Simulation summary

We ran r2SCAN+rVV10 on Ba,W-codoped polar orthorhombic HfO$_2$ (Pca2₁) with 3.12% Ba and 3.12% W on the cation sites (fully relaxed, single Hf$_{30}$BaWO$_{64}$ SQS) (remark: not checked against measurements) and found that its calculated band-gap energy (counting any defect levels) is 2.53 eV.
When Gd-substituted polar orthorhombic Hf$_{0.75}$Zr$_{0.25}$O$_2$ with Gd on 6.25% of cation sites and 1.56% of the O sites vacant to compensate it (zero stress, single Hf$_{23}$Zr$_7$Gd$_2$O$_{63}$ SQS, homogeneous polarization switching via Pbcm, O ions crossing the cation planes) is calculated with HSE06 on r2SCAN+rVV10 geometries (remark: 4f levels left out), the calculated band-gap energy (at the transition state) is 4.86 eV.
We ran HSE06 on r2SCAN+rVV10 geometries on a 6-layer stack of WS$_2$ in AbA BcB AbA BcB CaC AbA stacking (stacking sequence read from the bottom up, capital letters denote anions) (remark: not checked against measurements) and found that its calculated band-gap energy is 1.65 eV.
When rs-AlN with 8.33 cation% B and 8.33 cation% Gd (fully relaxed, single Al$_{40}$B$_4$Gd$_4$N$_{48}$ SQS) is calculated with DFT (LDA) (remark: the same calculation in HSE06 missed its lab check; 4f levels left out), the calculated band-gap energy (counting any defect levels) is 2.59 eV.
We ran HSE06 on r2SCAN+rVV10 geometries on Gd-substituted polar orthorhombic HfO$_2$ with Gd on 6.25% of cation sites and 1.56% of the O sites vacant to compensate it ((111) thin film, in-plane biaxial strain +2%, one Hf$_{30}$Gd$_2$O$_{63}$ quasirandom supercell, homogeneous ferroelectric switching along the Pbcm path in which O²⁻ penetrates the cation planes) (remark: 4f levels left out) and found that its calculated band-gap energy (at the transition state) is 4.96 eV.
We ran DFT (PBEsol) on Y:HfO$_2$ in the antipolar Pbca phase, 6.25 cation% Y, with compensating V_O on 1.56% of O sites (ε$_{xx}$ = ε$_{yy}$ = -3% referred to the polar phase's (111) plane, this phase's own lowest-energy orientation, one SQS realization, Hf$_{30}$Y$_2$O$_{63}$) (remark: not checked against measurements) and found that its calculated band-gap energy (counting any defect levels) is 3.86 eV.
We ran DFT (PBEsol) on Ca:ZrO$_2$ in the antipolar Pbca phase, 6.25 cation% Ca, with compensating V_O on 3.12% of O sites (ε$_{xx}$ = ε$_{yy}$ = -2% referred to the polar phase's (111) plane, this phase's own lowest-energy orientation, one SQS realization, Zr$_{30}$Ca$_2$O$_{62}$) (remark: not checked against measurements) and found that its calculated band-gap energy (counting any defect levels) is 3.73 eV.
When wz-AlN:Zn,Ti with 16.7% Zn and 16.7% Ti as percentages of all cation sites ((0001) film, ε$_{xx}$ = ε$_{yy}$ = -3%, single SQS cell (Al$_{32}$Zn$_8$Ti$_8$N$_{48}$), lowest unconstrained switching pathway found, 48 f.u. switched) is calculated with HSE06 on r2SCAN+rVV10 geometries, the calculated band-gap energy (at the transition state) is 2.31 eV.
We ran HSE06 on r2SCAN+rVV10 geometries on a bilayer of GaSe-type GaInS2 (S-In-Ga-S from the bottom) on SnSe2 in AbC AccA stacking (sites lettered from the bottom, anions in capitals, strained to a common lattice) (remark: not checked against measurements) and found that its calculated band-gap energy is 1.40 eV.
When La,Mo-codoped polar orthorhombic ZrO$_2$ (Pca2₁) with 12.5% La and 6.25% Mo on the cation sites (fully relaxed, single Zr$_{26}$La$_4$Mo$_2$O$_{64}$ SQS) is calculated with DFT (LDA) (remark: not checked against measurements), the calculated band-gap energy (counting any defect levels) is 1.92 eV.
We ran HSE06 on r2SCAN+rVV10 geometries on rs-Al$_{0.75}$Sc$_{0.25}$N with 8.33 cation% Mg and 8.33 cation% Si (fully relaxed, single Al$_{28}$Sc$_{12}$Si$_4$Mg$_4$N$_{48}$ SQS) (remark: this method missed its lab check) and found that its calculated band-gap energy (counting any defect levels) is 2.95 eV.
We ran HSE06 on r2SCAN+rVV10 geometries on layered hexagonal phase of AlN containing magnesium at 8.33% and silicon at 8.33% of the cation sites, constrained to stay flat (wz (0001) in-plane lattice, ε$_∥$ = +3%, 1 SQS, Al$_{40}$Mg$_4$Si$_4$N$_{48}$) (remark: this method missed its lab check) and found that its calculated band-gap energy (counting any defect levels) is 4.47 eV.
We ran r2SCAN+rVV10 on monolayer GaSe-type InTe on a polar monolayer of α-In2Se3-type Ga2Se3 (√3×√3 on 2×2 cells, rotated by 30°, the polar layer strained to fit, the polar layer's dipole towards GaSe-type InTe, which lies on its fourfold side) (remark: not checked against measurements) and found that its calculated band-gap energy is 1.20 eV.
When a perovskite cell of 8 SrZrO$_3$ units with co-substitution of 1 Zr by Sc and 1 O by F (stress-free P1 structure, lowest-energy arrangement identified) is calculated with DFT (LDA) (remark: not checked against measurements), the calculated band-gap energy is 3.73 eV.
When orthorhombic perovskite NbRbO$_3$ is calculated with G0W0@PBEsol on r2SCAN+rVV10 geometries (remark: not checked against measurements; the perovskite cell is probably only metastable; one mode may be slightly unstable), the calculated band-gap energy is 3.93 eV.
When a 6-layer stack of BN in Ab Bc Ab Bc Ca Ab stacking (sites lettered from the bottom, anions in capitals) is calculated with HSE06 on r2SCAN+rVV10 geometries (remark: not checked against measurements), the calculated band-gap energy is 5.41 eV.